| Crystal | Space group | Case | Functional | Remark | Result |
|---|---|---|---|---|---|
| diamond cubic Si | Fd-3m | Au on Si's site next to Sb on Si's site, charge 0, spin 1, about C3v symmetry | HSE06 | the ground state is unsure | net spin magnetization summed over all Au sites 0.37 electrons; net spin magnetization summed over all Sb sites 0.01 electrons; net spin magnetization summed over all Si sites 1.62 electrons |
| wurtzite gallium nitride | No. 186 | Au_Ga, charge +1, spin 3/2, about C3v symmetry | r²SCAN on HSE06 geometries | - | net spin magnetization summed over all Au sites 0.79 electrons; net spin magnetization summed over all Ga sites 0.02 electrons; net spin magnetization summed over all N sites 2.19 electrons |